Computed values

an O vacancy near the interface of amorphous La2O3 on amorphous SiO2 (1.2 Å into the amorphous SiO2 from interface 1, total charge 0, reaction: Si-Si + H2O → Si-OH + H-Si) was studied in RPBE + transition-state theory with a kT/h prefactor (remark: one path at one site in one model; a route with other bond changes is lower; the reactants have a lower arrangement; not checked against measurements), where its log10 of the zero-point-corrected forward rate per second (at 125 °C) equals -6.5 and its log10 of the zero-point-corrected forward rate per second (at 400 °C) equals 1.7. A Pb-on-Ga substitution in gallium nitride (charge +1) was studied in r²SCAN (remark: such values missed their lab check), where its initial-state N 1s binding-energy shift from the perfect crystal (mean over 4 atoms 2.1 Å from the defect's centre) equals 0.88 eV and its initial-state N 1s binding-energy shift from the perfect crystal (one atom 3.2 Å from the defect's centre) equals 0.55 eV. Ag_1 on Zn(0001) was studied in r²SCAN+rVV10, where its distance to the nearest Zn atom (at the easiest hop's saddle) equals 2.54 Å, its height above the clean surface's outermost atom (at the easiest hop's saddle) equals 2.07 Å, its Bader charge (at the easiest hop's saddle) equals -0.16 e and its magnitude of its Hirshfeld spin moment (at the easiest hop's saddle) equals 0.00 μB. Within r²SCAN, diffusion of interstitial Cu in tantalum nitride (P6̄2m) (remark: not checked against measurements) is found to have a migration barrier (along [001]) of 2.18 eV, a migration barrier (in all three dimensions) of 2.84 eV, an energy of the true interstitial above the lowest form, where it takes a host atom's site of 0.54 eV and a migration barrier as a true interstitial, never resting on a host atom's site of 1.65 eV.